First-principles data

r²SCAN+rVV10 gives the band of the O-H stretch of weakly hydrogen-bonded OH bonded to Si (one mode per cell) at the reacting site after the step O-H* + SiMe2(NMe2)2 → O-SiMe(NMe2)2* + CH4 on alpha-cristobalite SiO2 (101) surface carrying 4.9 × 10¹⁴ single silanols/cm² (in-plane cell area of 1.6 nm²) (remark: such values missed their lab check in r2SCAN+rVV10; the product may have lower forms) a harmonic wavenumber of 3733 cm⁻¹ and a harmonic freq. (deuterated, H → D) of 2719 cm⁻¹.
HSE06 at r²SCAN's lattice predicts that a Vac_Si-F_i pair in c-elemental silicon (charge -1, Cs symmetry, local vibrational mode: the only one, mainly a stretch of Si-F) (remark: the ground state's spin is unsure) has a harmonic frequency calculated in the 64-atom host supercell with one k-point of 794 cm⁻¹.